Computed values

a-Ge8Sb9Te83; r²SCAN+rVV10 (remark: a learned potential made the glass; this method failed its lab check; its conductivities tend to be low); Allen-Feldman thermal conductivity (100 K): 0.136 W/(m K); Allen-Feldman thermal conductivity (150 K): 0.140 W/(m K); Allen-Feldman thermal conductivity (200 K): 0.142 W/(m K); Allen-Feldman thermal conductivity (250 K): 0.143 W/(m K); Allen-Feldman thermal conductivity (400 K): 0.144 W/(m K); Allen-Feldman thermal conductivity (500 K): 0.144 W/(m K)